Simulation summary

calcium magnesium ruthenium oxide Ca$_2$MgRuO$_6$ in C2/m, No. 12, lithium-on-magnesium substitution, substituted fraction x = 1/4 / HSE06 / DOS near E$_F$ (about ±0.4 eV): 0.115 states/eV per atom / spin polarisation near the Fermi level: 97.50 % / total magnetic moment per cell: 7 μB / largest local spin magnetic moment μ$_{spin}$: 1.160 μB
Ta-Ti-V-Cu compound TaTiV$_3$Cu in R3m, No. 160 / PBEsol / DOS near E$_F$ (about ±0.4 eV): 1.167 states/eV per atom / Ti$_2$V$_3$Cu–Ta$_2$V$_3$Cu mixing energy (R-3m endmembers as reference): 4.104 meV/atom
Y5Sc3 in P4mm, neutral Sc interstitial, 32-atom cell / r2SCAN+SOC / DOS near E$_F$ (about ±0.4 eV): 1.589 states/eV per atom
Rh2PdAl3 in P4/mmm, Hg substituting for Al (8-fold site), 16.7% Hg / PBEsol / DOS near E$_F$ (about ±0.4 eV): 0.313 states/eV per atom
calcium lanthanum telluride CaLa$_4$Te$_5$ in I4/m, No. 87, neutral nitrogen in an interstitial position, simulation box of 30 atoms / PBEsol / DOS near E$_F$ (about ±0.4 eV): 0.511 states/eV per atom
Ba-Sr-Ca-Pt compound BaSrCa$_2$Pt in P2/m, No. 10 / HSE06 / DOS near E$_F$ (about ±0.4 eV): 0.659 states/eV per atom
AsBa$_2$GePt$_6$ in R-3m, No. 166, lead-on-arsenic substitution, substituted fraction x = 1/4 / PBEsol / DOS near E$_F$ (about ±0.4 eV): 0.411 states/eV per atom
magnesium titanium carbide MgTi$_2$C in R-3m, No. 166 / HSE06 / DOS near E$_F$ (about ±0.4 eV): 0.372 states/eV per atom
Sc2Pt3IrGe4 in C222, Sn substituting for Ge (site 1 of 3), 1 in 12 / r2SCAN / DOS near E$_F$ (about ±0.4 eV): 0.413 states/eV per atom
titanium nickel silicide TiNiSi$_4$ in C2/m, No. 12 / PBEsol / DOS near E$_F$ (about ±0.4 eV): 0.347 states/eV per atom
Hf-Ir-Cu-Al compound Hf$_3$Ir$_2$CuAl$_3$ in P31m, No. 157, platinum-on-iridium substitution, substituted fraction x = 1/6 / HSE06 / DOS near E$_F$ (about ±0.4 eV): 0.218 states/eV per atom
BaSr2Au3Zn6Ga3 in Fmm2 / PBEsol / DOS near E$_F$ (about ±0.4 eV): 0.476 states/eV per atom / BaAuZn$_2$Ga–SrAuZn$_2$Ga mixing energy (I4mm endmembers as reference): 1.437 meV/atom